Simulation summary

When the oxidation of the Si–Ge bond in the SiGe cluster model SiH2(GeH3)-GeH3 by H2O2 in aqueous solution (6 additional explicit water molecules, 1 M etchant, stepwise oxidation) is calculated with B3LYP-D4/C-PCM (remark: this method missed its lab check; ωB97M-V's barriers for Ge and SiGe are far above those from measured etch rates), the rise in G at 25 °C evaluated between the same two points as the ωB97M-V barrier is 118.8 kJ/mol. When a sulfur-on-oxygen substitution paired with an oxygen monovacancy in rutile GeO2 (P42/mnm) (at the lowest point of the migration energy curve) is calculated with DFT-r2SCAN (remark: a rival form or path lies close; not checked against measurements), the minimum principal component of the elastic dipole tensor for q = 0 (positive = expansive) is 7.2 eV, the middle principal value of the elastic dipole tensor P_ij at q = 0 (positive = expands the crystal) is 17.6 eV and the elastic dipole tensor, max. principal value (q = 0, > 0 for expansion) is 20.0 eV.